## anatase (TiO<sub>2</sub>), Fe<sub>Ti</sub> center, charge +1, spin 3/2, about D2d symmetry, nucleus: O with 1 Fe at 1.86 Å and 2 Ti at 2.01 to 2.02 Å, 1.86 Å from the atom with the most spin, mean of 4 alike
hybrid DFT (HSE06) results
remark: a lower, rearranged state exists
isotropic ¹⁷O hyperfine coupling a: -4.76 MHz
axial ¹⁷O hyperfine coupling b (A∥ = a + 2b): 5.11 MHz
quadrupole coupling eQVzz/h of ¹⁷O: -6.46 MHz
field-gradient asymmetry η: 0.23
net spin on the atom (in its Voronoi cell): 0.018 electrons
net s spin on the atom (in its PAW sphere): 0.001 electrons

## α-quartz SiO<sub>2</sub>, C<sub>Si</sub>–Ge<sub>Si</sub>, charge -1, spin 1/2, about C1 symmetry, nucleus: O with 1 Si at 1.60 Å and 1 Ge at 1.90 Å, 1.9 Å from the atom with the most spin
r2SCAN on HSE06 geometries results
remark: this charge is never the stable one; in a test radical the isotropic part was over 25% off the all-electron value
isotropic ¹⁷O hyperfine coupling a: -121 MHz
axial ¹⁷O hyperfine coupling b (A∥ = a + 2b): -30.7 MHz

## N2 O1 Si2 in Cmc2<sub>1</sub>, B<sub>Si</sub> center, charge 0, spin 1/2, about C1 symmetry, nucleus: O with 1 B at 1.45 Å and 1 Si at 1.62 Å, 2.45 Å from the atom with the most spin
PBEsol on HSE06 geometries results
isotropic ¹⁷O hyperfine coupling a: -9.58 MHz
axial ¹⁷O hyperfine coupling b (A∥ = a + 2b): -10.7 MHz
quadrupole coupling eQVzz/h of ¹⁷O: -5.69 MHz
net spin on the atom (in its Voronoi cell): 0.065 electrons

## monoclinic HfO2 in P21/c, Ru on Hf's site, charge -3, spin 1/2, about C1 symmetry, nucleus: O with 3 Hf at 2.04 to 2.15 Å, 3.13 Å from the atom with the most spin
r2SCAN on HSE06 geometries results
remark: this charge is never the stable one; in a test radical the isotropic part was over 25% off the all-electron value
isotropic ¹⁷O hyperfine coupling a: -11.3 MHz
axial ¹⁷O hyperfine coupling b (A∥ = a + 2b): -2.60 MHz

## alpha-Al<sub>2</sub>O<sub>3</sub> in R-3c, N<sub>O</sub>–V<sub>Al</sub>, charge -1, spin 1/2, about C1 symmetry, nucleus: O with 4 Al at 1.87 to 1.97 Å, 2.78 Å from the atom with the most spin
DD-PBE0 on HSE06 geometries results
isotropic ¹⁷O hyperfine coupling a: -7.93 MHz
axial ¹⁷O hyperfine coupling b (A∥ = a + 2b): -2.98 MHz
quadrupole coupling eQVzz/h of ¹⁷O: 2.41 MHz
net spin on the atom (in its Voronoi cell): 0.016 electrons

## beta-Ga<sub>2</sub>O<sub>3</sub>, C<sub>i</sub> center, charge +3, spin 1/2, about Cs symmetry, nucleus: O with 1 C at 1.37 Å and 2 Ga at 1.97 to 2.15 Å, 1.37 Å from the atom with the most spin, mean of 2 alike
r2SCAN on HSE06 geometries results
remark: this charge is never the stable one; in a test radical the isotropic part was over 25% off the all-electron value
isotropic ¹⁷O hyperfine coupling a: -37.9 MHz
axial ¹⁷O hyperfine coupling b (A∥ = a + 2b): -17.5 MHz

## wurtzite ZnO in P6<sub>3</sub>mc, Si<sub>Zn</sub>–V<sub>Zn</sub>, charge +1, spin 1/2, about C1 symmetry, nucleus: O with 4 Zn at 1.97 to 1.98 Å, 3.01 Å from the atom with the most spin
DD-PBE0 on HSE06 geometries results
isotropic ¹⁷O hyperfine coupling a: -3.52 MHz
axial ¹⁷O hyperfine coupling b (A∥ = a + 2b): -5.36 MHz
quadrupole coupling eQVzz/h of ¹⁷O: -0.51 MHz
net spin on the atom (in its Voronoi cell): 0.029 electrons

## m-ZrO<sub>2</sub>, Sn<sub>Zr</sub> center, charge +1, spin 1/2, about C1 symmetry, nucleus: O with 2 Zr at 2.07 to 2.10 Å and 1 Sn at 2.11 Å, 2.71 Å from the atom with the most spin
PBEsol on HSE06 geometries results
isotropic ¹⁷O hyperfine coupling a: -3.44 MHz
axial ¹⁷O hyperfine coupling b (A∥ = a + 2b): -11.1 MHz
quadrupole coupling eQVzz/h of ¹⁷O: -1.13 MHz
net spin on the atom (in its Voronoi cell): 0.070 electrons